Relaxed structures from a DFT study of these cases:
- tetrakis(dimethylamido)hafnium adsorbed on a full inhibitor layer of aniline (bound by aniline → C6H6N* + ½ H2; 3.9 per nm²) on bare Cu(100)
- the reaction Hf(NMe2)4 → C8H23HfN4* + H* (by C-H scission; Hf(NMe2)4 = tetrakis(dimethylamido)hafnium) at a full inhibitor layer of aniline (bound by aniline → C6H6N* + ½ H2; 3.9 per nm²) on bare Cu(100)
- the reaction [C6H6N]* + Hf(NMe2)4 → NMe2* + [C6H6N]Hf(NMe2)3 (Hf(NMe2)4 = tetrakis(dimethylamido)hafnium) at a full inhibitor layer of aniline (bound by aniline → C6H6N* + ½ H2; 3.9 per nm²) on bare Cu(100)
- the reaction Hf(NMe2)4 → Hf(NMe2)3* + NMe2* (Hf(NMe2)4 = tetrakis(dimethylamido)hafnium) at a full inhibitor layer of aniline (bound by aniline → C6H6N* + ½ H2; 3.9 per nm²) on bare Cu(100)
- tetrakis(dimethylamido)hafnium adsorbed on a full inhibitor layer of aniline (bound by aniline → C6H6N* + ½ H2; 3.9 per nm²), less one molecule per cell, on bare Cu(100)
- the reaction Hf(NMe2)4 → C8H23HfN4* + H* (by C-H scission; Hf(NMe2)4 = tetrakis(dimethylamido)hafnium) at a full inhibitor layer of aniline (bound by aniline → C6H6N* + ½ H2; 3.9 per nm²), less one molecule per cell, on bare Cu(100)
- the reaction [C6H5N]H* + Hf(NMe2)4 → [C6H5N]Hf(NMe2)3* + HNMe2 (Hf(NMe2)4 = tetrakis(dimethylamido)hafnium) at a full inhibitor layer of aniline (bound by aniline → C6H6N* + ½ H2; 3.9 per nm²), less one molecule per cell, on bare Cu(100)
- the reaction Hf(NMe2)4 → Hf(NMe2)3* + NMe2* (Hf(NMe2)4 = tetrakis(dimethylamido)hafnium) at a full inhibitor layer of aniline (bound by aniline → C6H6N* + ½ H2; 3.9 per nm²), less one molecule per cell, on bare Cu(100)

They can include metastable forms and reference structures, such as a clean host or a free molecule. Learned potentials proposed many of the starting structures, and made any amorphous part.

A slab (C26Cu64H42HfN7), relaxed in r2SCAN+rVV10 with the first 32 atoms held:
140
Lattice="10.07 0 0 0 10.07 0 0 0 27.5" pbc="T T F"
Cu 1.259 1.259 6
Cu 3.776 1.259 6
Cu 6.294 1.259 6
Cu 8.811 1.259 6
Cu 1.259 3.776 6
Cu 3.776 3.776 6
Cu 6.294 3.776 6
Cu 8.811 3.776 6
Cu 1.259 6.294 6
Cu 3.776 6.294 6
Cu 6.294 6.294 6
Cu 8.811 6.294 6
Cu 1.259 8.811 6
Cu 3.776 8.811 6
Cu 6.294 8.811 6
Cu 8.811 8.811 6
Cu 0 0 7.78
Cu 2.518 0 7.78
Cu 5.035 0 7.78
Cu 7.552 0 7.78
Cu 0 2.518 7.78
Cu 2.518 2.518 7.78
Cu 5.035 2.518 7.78
Cu 7.552 2.518 7.78
Cu 0 5.035 7.78
Cu 2.518 5.035 7.78
Cu 5.035 5.035 7.78
Cu 7.552 5.035 7.78
Cu 0 7.552 7.78
Cu 2.518 7.552 7.78
Cu 5.035 7.552 7.78
Cu 7.552 7.552 7.78
Cu 8.795 1.238 9.532
Cu 1.268 1.253 9.519
Cu 6.255 3.765 9.55
Cu 8.851 3.799 9.544
Cu 3.816 1.269 9.595
Cu 6.263 1.259 9.612
Cu 1.276 3.799 9.564
Cu 3.758 3.792 9.597
Cu 1.242 6.303 9.597
Cu 3.781 6.27 9.621
Cu 6.263 6.293 9.593
Cu 8.845 6.302 9.589
Cu 1.229 8.778 9.578
Cu 3.814 8.814 9.576
Cu 6.304 8.824 9.599
Cu 8.795 8.804 9.58
Cu 7.603 2.545 11.218
Cu 10.066 2.474 11.242
Cu 7.56 4.995 11.22
Cu 0.03 0.043 11.258
Cu 2.492 2.455 11.252
Cu 7.535 7.489 11.313
Cu 2.546 7.598 11.271
Cu 2.492 10.062 11.276
Cu 4.977 0.012 11.423
Cu 7.574 0.072 11.362
Cu 2.501 5.049 11.413
Cu 5.028 5.037 11.413
Cu 10.045 4.954 11.41
Cu 5.039 7.556 11.421
Cu 5.062 2.519 11.452
Cu 10.067 7.634 11.465
N 1.232 5.265 12.944
N 4.832 3.772 12.986
H 1.181 6.261 13.149
H 7.495 3.455 13.224
N 8.976 7.427 13.162
H 3.855 3.797 13.273
C 7.821 8.129 13.345
H 1.403 2.598 13.366
H 8.823 6.442 13.385
C 7.862 9.568 13.384
C 6.673 0.239 13.53
C 6.534 7.495 13.491
C 5.36 8.26 13.604
C 5.41 9.675 13.57
H 8.819 10.037 13.594
H 6.732 1.303 13.735
H 6.502 6.428 13.685
H 4.538 0.185 13.854
H 4.429 7.764 13.858
H 1.95 8.085 14.033
C 7.007 3.873 14.11
C 5.614 4.043 14.113
C 1.233 4.596 14.173
C 1.326 3.2 14.276
H 2.49 9.729 14.379
H 0.766 9.316 14.479
C 1.773 8.953 14.698
H 8.854 4.055 15.177
C 7.782 4.211 15.213
C 5.023 4.535 15.291
H 3.943 4.655 15.329
H 1.045 6.418 15.316
C 1.127 5.336 15.364
C 1.294 2.575 15.517
H 1.355 1.493 15.572
H 3.314 7.048 15.806
H 7.517 8.793 15.851
N 1.911 8.614 16.091
H 4.035 8.64 16.126
H 7.856 1.142 16.254
C 7.186 4.727 16.359
C 5.8 4.875 16.389
C 3.186 7.984 16.373
C 1.107 4.707 16.599
H 8.594 7.629 16.617
C 1.18 3.319 16.688
C 8.043 8.567 16.787
C 8.264 0.853 17.234
H 7.793 4.987 17.219
N 8.94 9.644 17.171
H 5.313 5.261 17.278
H 3.447 0.623 17.398
H 3.271 7.727 17.434
H 8.957 1.637 17.544
H 1.027 5.321 17.491
H 1.149 2.813 17.645
H 7.278 8.366 17.553
Hf 0.722 9.024 17.702
H 7.422 0.835 17.942
C 3.1 0.927 18.387
H 3.141 2.025 18.427
N 1.763 0.43 18.629
H 8.684 6.94 18.871
N 0.644 7.466 19.045
H 3.817 0.55 19.135
H 9.748 5.592 19.298
C 9.573 6.671 19.444
H 2.15 6.087 19.639
H 2.648 7.789 19.613
C 1.811 7.118 19.831
C 1.238 0.873 19.906
H 1.138 1.969 19.948
H 0.242 0.451 20.086
H 9.337 6.811 20.51
H 1.881 0.569 20.746
H 1.608 7.196 20.91

A slab (C26Cu64H42HfN7), relaxed in r2SCAN+rVV10 with the first 32 atoms held:
140
Lattice="10.07 0 0 0 10.07 0 0 0 27.5" pbc="T T F"
Cu 1.259 1.259 6
Cu 3.776 1.259 6
Cu 6.294 1.259 6
Cu 8.811 1.259 6
Cu 1.259 3.776 6
Cu 3.776 3.776 6
Cu 6.294 3.776 6
Cu 8.811 3.776 6
Cu 1.259 6.294 6
Cu 3.776 6.294 6
Cu 6.294 6.294 6
Cu 8.811 6.294 6
Cu 1.259 8.811 6
Cu 3.776 8.811 6
Cu 6.294 8.811 6
Cu 8.811 8.811 6
Cu 0 0 7.78
Cu 2.518 0 7.78
Cu 5.035 0 7.78
Cu 7.552 0 7.78
Cu 0 2.518 7.78
Cu 2.518 2.518 7.78
Cu 5.035 2.518 7.78
Cu 7.552 2.518 7.78
Cu 0 5.035 7.78
Cu 2.518 5.035 7.78
Cu 5.035 5.035 7.78
Cu 7.552 5.035 7.78
Cu 0 7.552 7.78
Cu 2.518 7.552 7.78
Cu 5.035 7.552 7.78
Cu 7.552 7.552 7.78
Cu 1.238 1.235 9.546
Cu 1.243 6.322 9.547
Cu 8.811 1.211 9.55
Cu 3.813 1.295 9.578
Cu 6.264 1.26 9.597
Cu 1.268 3.809 9.566
Cu 3.771 3.811 9.605
Cu 6.262 3.77 9.563
Cu 8.832 3.794 9.565
Cu 3.799 6.273 9.603
Cu 6.272 6.271 9.59
Cu 8.846 6.303 9.585
Cu 1.219 8.808 9.585
Cu 3.796 8.826 9.551
Cu 6.289 8.793 9.566
Cu 8.843 8.783 9.612
Cu 2.517 0.028 11.24
Cu 0.014 2.493 11.23
Cu 2.504 2.499 11.234
Cu 7.578 2.49 11.212
Cu 2.565 7.628 11.212
Cu 7.569 5.039 11.256
Cu 7.56 7.511 11.311
Cu 7.498 10.027 11.282
Cu 5.046 5.041 11.444
Cu 10.028 4.985 11.385
Cu 2.479 5.119 11.363
Cu 5.062 7.555 11.37
Cu 5.007 10.068 11.352
Cu 10.069 10.05 11.42
Cu 5.064 2.494 11.472
N 1.192 5.629 12.833
H 0.959 6.62 12.882
N 4.904 3.778 13.016
H 7.593 3.777 13.076
Cu 8.633 8.801 13.061
H 3.938 3.777 13.33
N 9.9 0.222 13.363
H 8.311 1.591 13.389
H 1.842 3.134 13.477
H 9.901 2.343 13.614
H 3.436 9.391 13.637
C 9.295 1.449 13.843
H 4.013 6.972 13.82
H 1.381 8.986 13.874
C 4.435 9.094 13.921
C 7.118 3.939 14.05
C 4.767 7.733 14.007
H 1.781 0.63 14.095
C 5.718 3.92 14.137
C 1.316 5.118 14.118
H 5.123 1.041 14.238
C 0.971 9.955 14.174
C 1.661 3.775 14.343
C 5.379 10.056 14.268
C 6.039 7.347 14.4
H 6.299 6.298 14.462
C 7.013 8.313 14.708
C 6.655 9.672 14.666
H 9.166 1.437 14.938
H 7.375 0.349 14.969
H 8.996 4.202 15.04
H 8.417 6.93 14.961
H 0.86 6.969 15.099
N 8.336 7.944 15.054
C 7.917 4.181 15.157
C 1.103 5.92 15.255
H 0.706 9.906 15.251
C 5.158 4.097 15.417
H 4.08 4.089 15.526
C 1.743 3.256 15.625
H 2.002 2.21 15.755
H 2.384 8.307 15.863
C 7.345 4.392 16.409
C 5.958 4.326 16.525
C 1.207 5.403 16.537
C 1.516 4.06 16.738
C 2.394 8.569 16.918
H 6.799 1.581 17.012
H 9.133 2.351 17.031
Hf 9.165 8.578 16.96
H 2.914 9.535 17.019
H 7.972 4.593 17.269
N 8.489 0.368 17.374
H 0.35 1.211 17.429
H 1.05 6.062 17.383
H 3.003 7.813 17.435
H 6.387 7.766 17.357
H 5.482 4.459 17.491
N 1.058 8.64 17.465
H 6.429 9.988 17.47
C 9.385 1.48 17.647
C 7.115 0.746 17.652
H 1.59 3.654 17.739
H 6.412 6.303 18.322
C 6.791 7.33 18.277
N 8.243 7.35 18.278
H 6.996 1.068 18.697
H 9.324 1.796 18.701
C 1.101 9.003 18.876
H 1.628 9.955 19.028
H 6.371 7.884 19.131
H 0.09 9.127 19.289
H 8.449 5.55 19.354
C 8.78 6.598 19.388
H 9.871 6.599 19.372
H 1.607 8.236 19.48
H 8.456 7.007 20.358

A slab (C26Cu64H42HfN7), relaxed in r2SCAN+rVV10 with the first 32 atoms held:
140
Lattice="10.07 0 0 0 10.07 0 0 0 27.5" pbc="T T F"
Cu 1.259 1.259 6
Cu 3.776 1.259 6
Cu 6.294 1.259 6
Cu 8.811 1.259 6
Cu 1.259 3.776 6
Cu 3.776 3.776 6
Cu 6.294 3.776 6
Cu 8.811 3.776 6
Cu 1.259 6.294 6
Cu 3.776 6.294 6
Cu 6.294 6.294 6
Cu 8.811 6.294 6
Cu 1.259 8.811 6
Cu 3.776 8.811 6
Cu 6.294 8.811 6
Cu 8.811 8.811 6
Cu 0 0 7.78
Cu 2.518 0 7.78
Cu 5.035 0 7.78
Cu 7.552 0 7.78
Cu 0 2.518 7.78
Cu 2.518 2.518 7.78
Cu 5.035 2.518 7.78
Cu 7.552 2.518 7.78
Cu 0 5.035 7.78
Cu 2.518 5.035 7.78
Cu 5.035 5.035 7.78
Cu 7.552 5.035 7.78
Cu 0 7.552 7.78
Cu 2.518 7.552 7.78
Cu 5.035 7.552 7.78
Cu 7.552 7.552 7.78
Cu 3.771 8.84 9.535
Cu 6.301 8.815 9.537
Cu 1.24 1.218 9.563
Cu 8.811 1.205 9.56
Cu 3.805 1.31 9.582
Cu 6.267 1.284 9.597
Cu 1.269 3.799 9.569
Cu 3.778 3.81 9.615
Cu 6.267 3.769 9.576
Cu 8.832 3.785 9.572
Cu 1.244 6.323 9.558
Cu 3.785 6.264 9.577
Cu 6.286 6.265 9.575
Cu 8.855 6.299 9.596
Cu 1.221 8.8 9.594
Cu 8.839 8.784 9.6
Cu 0.01 2.458 11.244
Cu 2.504 2.502 11.247
Cu 7.593 2.487 11.243
Cu 2.596 7.623 11.233
Cu 2.524 0.025 11.273
Cu 5.005 0.011 11.296
Cu 7.576 5.035 11.266
Cu 7.54 7.533 11.277
Cu 5.043 7.58 11.252
Cu 7.493 10.039 11.294
Cu 10.029 4.947 11.399
Cu 2.488 5.12 11.356
Cu 5.053 5.087 11.444
Cu 10.024 10.01 11.445
Cu 5.07 2.513 11.514
N 1.196 5.572 12.832
H 0.977 6.563 12.914
N 4.944 3.837 13.019
H 7.574 3.303 13.211
Cu 8.501 8.737 13.195
H 3.982 3.907 13.342
H 1.844 3.056 13.406
N 10.031 9.934 13.401
H 6.395 7.138 13.533
H 1.609 8.62 13.551
H 8.532 1.311 13.73
H 5.218 9.329 13.847
H 0.115 1.922 13.921
H 1.975 0.23 13.953
C 1.2 9.515 14.033
C 9.532 1.056 14.084
C 7.142 3.75 14.11
C 5.774 4.058 14.125
C 1.417 5.047 14.1
C 6.815 7.903 14.183
C 1.757 3.698 14.286
C 6.092 9.09 14.446
H 8.454 6.643 14.817
C 7.967 7.607 14.946
H 1.095 6.904 15.122
H 1.05 9.305 15.103
H 9.469 0.89 15.172
H 9.008 3.713 15.161
C 7.953 3.963 15.217
C 1.326 5.851 15.25
C 5.254 4.609 15.312
H 4.204 4.88 15.352
C 6.483 9.904 15.497
C 1.957 3.171 15.553
H 5.931 0.746 15.703
H 2.201 2.117 15.651
H 3.461 9.431 15.935
C 8.333 8.424 16.055
C 7.562 9.565 16.313
C 7.419 4.495 16.387
C 6.063 4.816 16.419
C 1.53 5.321 16.516
H 2.71 7.931 16.494
H 9.722 7.149 16.602
C 1.842 3.974 16.683
N 9.406 8.084 16.847
C 3.205 8.847 16.831
H 7.815 0.115 17.167
H 8.052 4.665 17.252
H 5.627 5.243 17.316
H 4.155 8.555 17.304
H 3.372 1.369 17.419
H 1.455 5.966 17.39
H 0.072 1.591 17.532
H 2.012 3.565 17.671
N 2.365 9.599 17.744
C 3.052 0.708 18.237
H 8.577 2.023 18.223
Hf 0.516 8.997 18.319
C 9.593 1.688 18.479
H 3.958 0.432 18.798
H 2.407 1.283 18.907
H 0.006 2.498 19.047
N 9.591 0.437 19.218
H 8.818 7.192 19.631
N 0.839 7.455 19.581
H 9.745 5.689 19.699
H 2.928 7.405 19.691
H 2.153 5.81 19.765
C 9.731 6.738 20.033
C 2.062 6.863 20.074
H 7.814 0.8 20.302
C 8.869 0.534 20.465
H 8.899 9.651 20.998
H 9.3 1.301 21.124
H 9.649 6.738 21.13
H 2.105 6.881 21.173

A slab (C18Cu64H18N3), relaxed in r2SCAN+rVV10 with the first 32 atoms held:
103
Lattice="10.07 0 0 0 10.07 0 0 0 25" pbc="T T F"
Cu 1.259 1.259 6
Cu 3.776 1.259 6
Cu 6.294 1.259 6
Cu 8.811 1.259 6
Cu 1.259 3.776 6
Cu 3.776 3.776 6
Cu 6.294 3.776 6
Cu 8.811 3.776 6
Cu 1.259 6.294 6
Cu 3.776 6.294 6
Cu 6.294 6.294 6
Cu 8.811 6.294 6
Cu 1.259 8.811 6
Cu 3.776 8.811 6
Cu 6.294 8.811 6
Cu 8.811 8.811 6
Cu 0 0 7.78
Cu 2.518 0 7.78
Cu 5.035 0 7.78
Cu 7.552 0 7.78
Cu 0 2.518 7.78
Cu 2.518 2.518 7.78
Cu 5.035 2.518 7.78
Cu 7.552 2.518 7.78
Cu 0 5.035 7.78
Cu 2.518 5.035 7.78
Cu 5.035 5.035 7.78
Cu 7.552 5.035 7.78
Cu 0 7.552 7.78
Cu 2.518 7.552 7.78
Cu 5.035 7.552 7.78
Cu 7.552 7.552 7.78
Cu 8.794 1.235 9.533
Cu 1.268 1.253 9.517
Cu 6.26 3.765 9.549
Cu 8.853 3.805 9.545
Cu 3.817 1.264 9.595
Cu 6.262 1.252 9.61
Cu 1.278 3.802 9.563
Cu 3.76 3.79 9.594
Cu 1.238 6.308 9.595
Cu 3.78 6.27 9.616
Cu 6.268 6.292 9.597
Cu 8.845 6.305 9.594
Cu 1.223 8.78 9.577
Cu 3.813 8.815 9.574
Cu 6.301 8.819 9.608
Cu 8.79 8.805 9.583
Cu 2.498 2.456 11.246
Cu 7.606 2.539 11.211
Cu 10.065 2.481 11.232
Cu 7.565 4.995 11.228
Cu 0.023 0.049 11.258
Cu 7.536 7.491 11.327
Cu 2.538 7.601 11.266
Cu 2.485 10.059 11.272
Cu 4.971 0.005 11.436
Cu 7.563 0.067 11.372
Cu 5.071 2.51 11.443
Cu 5.029 5.031 11.408
Cu 10.055 4.97 11.414
Cu 2.504 5.06 11.403
Cu 5.032 7.545 11.414
Cu 10.061 7.647 11.479
N 4.862 3.753 12.978
N 1.243 5.273 12.951
H 1.328 2.601 13.198
H 7.529 3.402 13.194
H 1.203 6.261 13.195
N 8.935 7.437 13.152
H 3.891 3.776 13.282
H 8.793 6.454 13.388
C 7.785 8.14 13.379
C 7.82 9.577 13.417
C 6.628 0.243 13.557
C 6.506 7.505 13.564
C 5.368 9.673 13.613
H 8.779 10.052 13.602
H 6.682 1.31 13.742
H 6.481 6.436 13.744
C 5.333 8.26 13.683
H 4.489 0.181 13.88
H 4.404 7.76 13.942
C 1.366 3.142 14.148
C 7.058 3.877 14.061
C 5.667 4.059 14.078
C 1.316 4.544 14.139
H 8.925 4.097 15.084
C 7.855 4.264 15.131
C 5.101 4.611 15.242
H 1.461 1.347 15.3
C 1.43 2.43 15.336
H 4.024 4.745 15.29
C 1.331 5.201 15.383
H 1.283 6.287 15.403
C 7.284 4.844 16.259
C 5.899 4.997 16.308
C 1.438 3.092 16.56
C 1.387 4.483 16.569
H 7.905 5.149 17.091
H 5.433 5.429 17.186
H 1.481 2.537 17.487
H 1.388 5.018 17.511

A slab (C26Cu64H42HfN7), relaxed in r2SCAN+rVV10 with the first 32 atoms held:
140
Lattice="10.07 0 0 0 10.07 0 0 0 27.5" pbc="T T F"
Cu 1.259 1.259 6
Cu 3.776 1.259 6
Cu 6.294 1.259 6
Cu 8.811 1.259 6
Cu 1.259 3.776 6
Cu 3.776 3.776 6
Cu 6.294 3.776 6
Cu 8.811 3.776 6
Cu 1.259 6.294 6
Cu 3.776 6.294 6
Cu 6.294 6.294 6
Cu 8.811 6.294 6
Cu 1.259 8.811 6
Cu 3.776 8.811 6
Cu 6.294 8.811 6
Cu 8.811 8.811 6
Cu 0 0 7.78
Cu 2.518 0 7.78
Cu 5.035 0 7.78
Cu 7.552 0 7.78
Cu 0 2.518 7.78
Cu 2.518 2.518 7.78
Cu 5.035 2.518 7.78
Cu 7.552 2.518 7.78
Cu 0 5.035 7.78
Cu 2.518 5.035 7.78
Cu 5.035 5.035 7.78
Cu 7.552 5.035 7.78
Cu 0 7.552 7.78
Cu 2.518 7.552 7.78
Cu 5.035 7.552 7.78
Cu 7.552 7.552 7.78
Cu 1.264 1.251 9.507
Cu 6.255 3.766 9.549
Cu 8.84 3.8 9.537
Cu 8.809 1.221 9.551
Cu 3.802 1.251 9.603
Cu 6.269 1.262 9.611
Cu 1.273 3.798 9.556
Cu 3.763 3.796 9.593
Cu 1.241 6.304 9.588
Cu 3.785 6.259 9.618
Cu 6.26 6.291 9.59
Cu 8.84 6.31 9.581
Cu 1.233 8.782 9.568
Cu 3.795 8.829 9.586
Cu 6.309 8.823 9.591
Cu 8.814 8.816 9.604
Cu 2.498 2.476 11.231
Cu 7.588 2.549 11.232
Cu 10.043 2.498 11.216
Cu 7.566 5.004 11.205
Cu 0.061 0.04 11.348
Cu 7.517 7.494 11.32
Cu 2.549 7.572 11.256
Cu 5.004 0.006 11.405
Cu 7.585 0.067 11.372
Cu 5.034 2.519 11.429
Cu 2.493 5.049 11.401
Cu 5.055 5.043 11.446
Cu 10.044 4.979 11.403
Cu 0 7.581 11.445
Cu 5.023 7.56 11.392
Cu 2.493 10.063 11.359
H 1.271 0.05 12.487
N 4.81 3.803 13.002
N 1.233 5.183 12.981
H 1.118 2.507 13.061
H 3.822 3.773 13.244
N 9.136 7.421 13.247
H 7.469 4.031 13.288
H 1.246 6.158 13.269
H 8.973 6.429 13.422
C 7.964 8.106 13.376
C 7.987 9.547 13.38
C 6.794 0.214 13.517
C 6.684 7.467 13.524
C 5.501 8.225 13.648
C 5.537 9.634 13.588
H 8.945 10.029 13.565
H 6.847 1.279 13.709
H 6.652 6.397 13.704
H 4.659 0.154 13.831
H 4.575 7.71 13.892
H 2.628 8.938 13.878
C 1.133 2.989 14.043
C 1.201 4.39 14.119
C 5.541 3.628 14.173
C 6.94 3.759 14.206
H 0.903 8.322 14.273
C 1.838 8.769 14.607
H 0.989 1.125 15.048
C 1.067 2.198 15.175
H 8.743 3.622 15.348
H 3.811 3.201 15.389
C 4.895 3.284 15.378
C 7.663 3.522 15.367
C 1.216 4.952 15.412
H 1.26 6.034 15.51
H 3.29 0.687 15.829
H 7.703 8.811 15.824
N 1.999 9.085 15.874
H 4.119 9.182 15.897
H 7.986 6.397 16.136
C 3.253 9.748 16.249
C 1.092 2.767 16.447
C 5.623 3.052 16.537
C 7.014 3.159 16.544
C 1.164 4.155 16.546
H 8.795 9.933 16.621
C 8.218 9.006 16.77
H 3.57 6.882 16.967
C 8.379 6.626 17.135
N 9.083 7.892 17.139
H 1.052 2.14 17.331
H 3.32 9.841 17.337
H 5.093 2.784 17.446
H 7.582 2.976 17.449
H 9.048 5.813 17.419
H 1.173 4.636 17.518
H 7.458 9.211 17.538
Hf 0.861 8.505 17.594
H 7.526 6.636 17.828
H 3.316 5.428 17.925
C 3.303 6.525 17.964
N 2.005 7.032 18.362
H 4.091 6.841 18.665
H 8.903 0.639 18.756
N 0.808 10.009 18.973
H 10.053 1.856 19.317
C 9.781 0.792 19.383
H 2.779 9.542 19.57
H 2.369 1.196 19.663
H 1.487 5.45 19.678
C 1.591 6.545 19.665
C 1.976 0.177 19.804
H 0.615 6.964 19.945
H 9.492 0.597 20.426
H 2.306 6.82 20.454
H 1.74 0.061 20.872

A slab (C26Cu64H42HfN7), relaxed in r2SCAN+rVV10 with the first 32 atoms held:
140
Lattice="10.07 0 0 0 10.07 0 0 0 27.5" pbc="T T F"
Cu 1.259 1.259 6
Cu 3.776 1.259 6
Cu 6.294 1.259 6
Cu 8.811 1.259 6
Cu 1.259 3.776 6
Cu 3.776 3.776 6
Cu 6.294 3.776 6
Cu 8.811 3.776 6
Cu 1.259 6.294 6
Cu 3.776 6.294 6
Cu 6.294 6.294 6
Cu 8.811 6.294 6
Cu 1.259 8.811 6
Cu 3.776 8.811 6
Cu 6.294 8.811 6
Cu 8.811 8.811 6
Cu 0 0 7.78
Cu 2.518 0 7.78
Cu 5.035 0 7.78
Cu 7.552 0 7.78
Cu 0 2.518 7.78
Cu 2.518 2.518 7.78
Cu 5.035 2.518 7.78
Cu 7.552 2.518 7.78
Cu 0 5.035 7.78
Cu 2.518 5.035 7.78
Cu 5.035 5.035 7.78
Cu 7.552 5.035 7.78
Cu 0 7.552 7.78
Cu 2.518 7.552 7.78
Cu 5.035 7.552 7.78
Cu 7.552 7.552 7.78
Cu 1.279 1.244 9.523
Cu 8.791 1.244 9.529
Cu 1.277 3.803 9.55
Cu 3.785 8.812 9.491
Cu 3.815 1.282 9.578
Cu 6.261 1.267 9.614
Cu 3.773 3.791 9.613
Cu 6.257 3.768 9.566
Cu 8.83 3.806 9.559
Cu 3.768 6.245 9.606
Cu 1.249 6.321 9.616
Cu 6.264 6.299 9.617
Cu 8.842 6.306 9.588
Cu 1.233 8.779 9.575
Cu 6.325 8.798 9.593
Cu 8.798 8.802 9.573
Cu 0.028 0.051 11.233
Cu 2.493 2.459 11.239
Cu 10.059 2.486 11.212
Cu 7.555 5.017 11.232
Cu 7.533 0.045 11.328
Cu 7.597 2.521 11.257
Cu 2.564 7.611 11.309
Cu 5.022 7.566 11.341
Cu 5.018 10.035 11.334
Cu 2.528 10.064 11.283
Cu 2.492 5.042 11.405
Cu 10.053 4.968 11.396
Cu 7.523 7.534 11.394
Cu 0.01 7.645 11.443
Cu 5.063 2.476 11.485
Cu 5.037 5.056 11.466
H 3.835 8.736 11.979
N 4.845 3.784 13.02
N 1.216 5.224 12.973
N 8.85 7.448 12.999
H 0.976 2.565 13.134
H 7.505 4.06 13.168
H 1.234 6.21 13.226
H 9.512 10.019 13.246
H 3.864 3.737 13.289
H 8.707 6.499 13.336
H 1.682 9.1 13.477
H 3.168 0.777 13.809
C 8.288 8.357 13.889
C 8.67 9.712 13.874
C 1.061 3.07 14.101
C 7.003 4.022 14.142
C 1.21 4.467 14.131
C 5.61 3.85 14.18
H 4.45 9.732 14.325
H 8.359 1.621 14.632
C 1.717 8.913 14.555
C 3.603 0.262 14.674
C 8.05 0.585 14.688
H 6.966 6.94 14.838
C 7.284 7.979 14.808
H 0.954 8.273 14.991
H 0.797 1.258 15.179
H 8.837 4.247 15.215
C 0.971 2.324 15.262
C 7.764 4.117 15.295
N 2.611 9.466 15.316
H 3.971 1.01 15.378
C 1.319 5.064 15.404
H 3.935 3.638 15.526
C 5.014 3.761 15.455
H 1.435 6.142 15.464
C 7.05 0.201 15.57
C 6.684 8.924 15.627
H 6.567 0.945 16.194
H 5.897 8.611 16.307
C 1.067 2.93 16.511
C 7.162 4.03 16.547
H 3.375 6.66 16.541
C 5.783 3.846 16.608
C 1.256 4.308 16.565
H 9.192 8.65 16.735
H 5.109 6.563 16.832
H 0.151 10.055 17.002
C 4.141 6.713 17.326
H 0.985 2.343 17.417
H 7.758 4.096 17.451
H 1.345 4.802 17.525
C 9.821 9.147 17.483
Hf 2.557 9.152 17.493
H 4.452 1.16 17.555
H 5.297 3.783 17.575
H 3.488 2.568 18.002
H 3.976 5.857 17.995
H 9.78 6.493 17.978
N 4.084 7.979 18.042
N 0.825 8.284 17.965
H 9.175 9.489 18.304
C 3.822 1.582 18.35
N 2.695 0.718 18.646
C 0.327 7.112 18.643
H 6.125 8.012 18.573
H 1.159 6.508 19.01
C 5.13 8.101 19.032
H 4.471 1.721 19.227
H 1.528 2.237 19.539
H 9.775 7.393 19.505
H 5.066 9.068 19.534
C 1.889 1.217 19.736
H 5.05 7.313 19.794
H 1.023 0.572 19.894
H 2.465 1.254 20.671

A slab (C18Cu64H18N3), relaxed in r2SCAN+rVV10 with the first 32 atoms held:
103
Lattice="10.07 0 0 0 10.07 0 0 0 25" pbc="T T F"
Cu 1.259 1.259 6
Cu 3.776 1.259 6
Cu 6.294 1.259 6
Cu 8.811 1.259 6
Cu 1.259 3.776 6
Cu 3.776 3.776 6
Cu 6.294 3.776 6
Cu 8.811 3.776 6
Cu 1.259 6.294 6
Cu 3.776 6.294 6
Cu 6.294 6.294 6
Cu 8.811 6.294 6
Cu 1.259 8.811 6
Cu 3.776 8.811 6
Cu 6.294 8.811 6
Cu 8.811 8.811 6
Cu 0 0 7.78
Cu 2.518 0 7.78
Cu 5.035 0 7.78
Cu 7.552 0 7.78
Cu 0 2.518 7.78
Cu 2.518 2.518 7.78
Cu 5.035 2.518 7.78
Cu 7.552 2.518 7.78
Cu 0 5.035 7.78
Cu 2.518 5.035 7.78
Cu 5.035 5.035 7.78
Cu 7.552 5.035 7.78
Cu 0 7.552 7.78
Cu 2.518 7.552 7.78
Cu 5.035 7.552 7.78
Cu 7.552 7.552 7.78
Cu 8.793 1.234 9.532
Cu 1.269 1.254 9.518
Cu 6.259 3.766 9.547
Cu 8.854 3.804 9.544
Cu 3.817 1.267 9.596
Cu 6.261 1.252 9.61
Cu 1.279 3.802 9.563
Cu 3.76 3.793 9.596
Cu 1.239 6.306 9.595
Cu 3.782 6.272 9.616
Cu 6.268 6.292 9.597
Cu 8.846 6.304 9.596
Cu 1.225 8.778 9.577
Cu 3.813 8.815 9.576
Cu 6.3 8.82 9.607
Cu 8.791 8.804 9.583
Cu 2.497 2.459 11.248
Cu 7.604 2.537 11.208
Cu 10.065 2.477 11.231
Cu 7.567 4.994 11.226
Cu 0.027 0.047 11.256
Cu 7.528 7.49 11.328
Cu 2.538 7.602 11.267
Cu 2.489 10.061 11.273
Cu 4.973 0.007 11.438
Cu 7.566 0.065 11.372
Cu 5.07 2.511 11.445
Cu 5.031 5.032 11.41
Cu 10.058 4.958 11.415
Cu 2.507 5.067 11.403
Cu 5.028 7.547 11.414
Cu 10.059 7.645 11.476
N 4.873 3.76 12.98
N 1.244 5.28 12.951
N 8.933 7.434 13.146
H 1.435 2.614 13.225
H 7.546 3.438 13.161
H 1.184 6.269 13.185
H 3.905 3.779 13.293
H 8.791 6.451 13.38
C 7.785 8.139 13.377
C 7.821 9.576 13.418
C 6.63 0.243 13.561
C 6.506 7.505 13.562
C 5.37 9.674 13.621
H 8.781 10.05 13.603
H 6.687 1.31 13.743
H 6.481 6.436 13.744
C 5.334 8.261 13.693
H 4.493 0.183 13.893
C 7.078 3.877 14.048
H 4.407 7.761 13.955
C 5.685 4.043 14.083
C 1.349 4.566 14.145
C 1.458 3.168 14.17
H 8.953 4.085 15.059
C 7.881 4.237 15.122
H 1.637 1.391 15.341
C 5.124 4.549 15.269
H 4.046 4.671 15.332
C 1.559 2.473 15.365
C 1.342 5.237 15.381
H 1.246 6.32 15.389
C 7.314 4.769 16.275
C 5.929 4.906 16.34
C 1.551 3.149 16.581
C 1.439 4.537 16.575
H 7.94 5.051 17.112
H 5.465 5.303 17.237
H 1.627 2.606 17.514
H 1.426 5.083 17.511
